Simulation summary

formula; symmetry; theory; remark; result
Sc3Bi2Te; C2/m; r2SCAN; 100% if the elements aren't told apart; fraction of the Wulff shape covered by the predominant {hkl} family 67 %
Ag16In7B8AsS32; I-4, no. 82; HSE06; -; ΔH_f -0.40 eV/atom
LiCaMgSiN3; C2/m, no. 12; r²SCAN+rVV10; -; ΔH_f -1.25 eV/atom
ThPdAl; P-62m, no. 189; LDA; -; K_0 123 GPa